DFT-r2SCAN predicts that neutral Sb_{In} in SnIn2Ni6Sb (P-6m2, no. 187) (30-atom cell) has an average DOS within approximately ±0.4 eV of the Fermi level of 0.562 states/eV per atom.
DFT-PBEsol predicts that Rh substituting for Al in γ′-Ni3Al (Pm-3m) (1 in 8) has an average DOS within approximately ±0.4 eV of the Fermi level of 1.037 states/eV per atom, an electron spin polarization in an energy window around EF of -20.50 %, a net μ_spin per cell of 6.316 Bohr magnetons and a maximum local spin moment of 0.563 Bohr magnetons.
DFT-r2SCAN gives neutral V_{Ca} (site 2 of 3) in Zn4AuCa5 (P4/mmm, no. 123) (40-atom cell) an average DOS within approximately ±0.4 eV of the Fermi level of 0.654 states/eV per atom.
SOGGA gives C_{N} (next to 3 Hf and 3 Nb) in NbHfN2 (P-6m2, no. 187) (1 in 24) an average DOS within approximately ±0.4 eV of the Fermi level of 0.287 states/eV per atom.
DFT-r2SCAN predicts that Al_{Co} (site 6 of 7) in Ni5Pd2Co7 (P3m1, no. 156) (4.76% Al) has an average DOS within approximately ±0.4 eV of the Fermi level of 1.016 states/eV per atom, an electron spin polarization in an energy window around EF of -69.90 %, a net μ_spin per cell of 46.81 Bohr magnetons and a maximum local spin moment of 1.862 Bohr magnetons.
r2SCAN+rVV10 predicts that Zn2Ni7Ca3 (C2/m, no. 12) has an average DOS within approximately ±0.4 eV of the Fermi level of 0.721 states/eV per atom.
r2SCAN+SOC predicts that Al3RuTa2 (P6_3/mmc, no. 194) has an average DOS within approximately ±0.4 eV of the Fermi level of 0.594 states/eV per atom.
r2SCAN+rVV10 gives MoNbTaP3 (Amm2, no. 38) an average DOS within approximately ±0.4 eV of the Fermi level of 0.286 states/eV per atom.